Li2CuSbS4 [I-4]; RPA@r2SCAN; excess enthalpy over a mechanical mixture of I-42m Cu3SbS4 and I-42m Li3SbS4 2.706 meV per atom